With HISS, we obtain for a regular near-interface C-C bond in SiO₂/polar-face 4H-SiC (model 4) (1.1 Å into the 4H-SiC from interface 1, the Si face, (0001), of 4H-SiC against SiO2, total charge 0, reaction: C-C + H2O → C-OH + H-C) (remark: one path at one site in one model; not checked against measurements) an activation barrier in the forward direction of 3.44 eV, a backward barrier of 2.41 eV and a ΔE_rxn of 1.03 eV. With HSE06-D3(BJ) on r²SCAN+rVV10 geometries, we obtain for one Br atom on free-standing monolayer h-BN with a four-atom hole (one N and its three neighbours) (at the penetration transition state) (remark: bonds of the sheet break open; the top is no saddle, but the path's highest minimum) a net spin magnetic moment μs of 1 Bohr magnetons, a largest opposing on-site moment, absolute value inside the PAW augmentation sphere of 0.59 Bohr magnetons, a maximum local moment magnitude, PAW-sphere integrated of 0.60 Bohr magnetons and a calculated band gap at Γ for a periodic sheet of 68 atoms of 2.02 eV.